ordered Hf₀.₅Zr₀.₅O₂ (Pc), La-on-Hf substitution, net spin moment: 3 μB for charge +2, 2 μB for charge +1
functional: DD-r2SCAN
remark: the same atoms are lower as another defect; the spin is unsure
mass-weighted displacement ΔQ between the charge states (+2/+1): 3.18 amu^½ Å
largest displacement of an atom between the charge states (+2/+1): 0.16 Å

Ga_Si near the a-SiO₂/a-InGaZnO₄ interface, a-SiO₂ side, 1.8 Å from interface 2, site with 4 O nearest neighbors
functional: HSE06 hybrid DFT
remark: one site in one model; involves a charge at which the stack's own anions bond to each other; not converged with the cell's size; this method missed its lab check; includes rebonding
mass-weighted displacement ΔQ between the charge states (+1/-1): 14.7 amu^½ Å